| Formula | System | Functional | Remark | Result |
|---|---|---|---|---|
| Ir(111) with H at the transition state for inward diffusion | the most weakly bound atom of an adsorbed layer of 10.3 H atoms/nm² (6 per cell), with the others left on the surface, between its most stable site up to 2.15 Å deep and that 2.15 to 4.3 Å deep | rev-vdW-DF2 | - | largest displacement of a host atom (in the cell, from all its H atoms together) 0.13 Å; strain energy of the host lattice (in the cell, from all its H atoms together) 0.55 eV |
| OH-terminated amorphous SiO2 (4.1 OH nm⁻²) | etch step (*O)2SiCl2 + HF(g) → (*O)SiCl2F + *OH (HF breaking the Si-O back bond; once the site has reacted with 1 HCl), Si site with initial bond lengths Si-O 1.60, 1.61 Å and Si-Cl 2.02, 2.04 Å, breaking the 1.61 Å bond, 1.45 nm² cell | r2SCAN+rVV10 | this method missed its lab check on barriers; one patch of a glass that a learned potential made; one site of one small amorphous model; the surface is metastable, as it has a lower form | activation barrier (from the adsorbed state) 1.43 eV; transition-state energy (relative to the separated reactants) 0.73 eV; reverse barrier 1.47 eV |